| crystal | space group | system | theory | remark | E_surf [J/m^2] |
|---|---|---|---|---|---|
| (001)-oriented orthorhombic calcium zirconate surface | - | 11.1-Å-thick slab | LDA | doubtful: it includes the strain energy of another functional's geometry | 1.44 |
| (001)-oriented orthorhombic Rh2Sn surface | Pnma | 8.0-Å-thick slab | r²SCAN | - | 1.66 |
| (100)-oriented monoclinic Pd4AuIn surface | C2/m | 4.2-Å-thick slab | HISS | doubtful: it includes the strain energy of another functional's geometry | 1.36 |
| (10-11)-oriented hexagonal TiAg2 surface | P6/mmm | 11.1-Å-thick slab | optB86b-vdW | doubtful: it includes the strain energy of another functional's geometry | 1.48 |
| (10-10)-oriented rhombohedral IrCo2NiGa4 surface | R-3m | 4.7-Å-thick slab | GGA-PBEsol | - | 1.68 |
| (010)-oriented monoclinic Bi3PS3 surface | P2_1/m | 10.2-Å-thick slab | r²SCAN | doubtful: it includes the strain energy of another functional's geometry | 0.52 |
| (11-20)-oriented rhombohedral La2IrAg surface | R-3m | 8.4-Å-thick slab | GGA-PBEsol | - | 0.98 |
| Ta2VC2 | R-3m | (11-20) surface, 4.6 Å film | PET-OMAD-S (machine-learned potential) | - | 3.44 |